Computed values

## MgO<sub>2</sub>Zn (Pmc2<sub>1</sub>, No. 26), (010) surface plane, 5.7-Å-thick slab
PBE results
ionization potential: 6.34 eV

## CuPt-ordered AlAs<sub>2</sub>Ga, (11-20) surface plane, 6.1-Å-thick slab
PBE results
electron affinity: 4.84 eV

## Li2NbBiO6 (R3), neutral Bi vacancy, 40-atom cell
TPSS results
remark: doubtful: the moment doesn't fit the electron count, so bands are partly filled on this k-mesh
net spin moment of the cell: 1.762 μB
largest spin moment on one atom: 0.428 μB

## K<sub>2</sub>NiO<sub>2</sub> (I4/mmm, No. 139)
HSE06 results
largest spin moment on one atom: 1.416 μB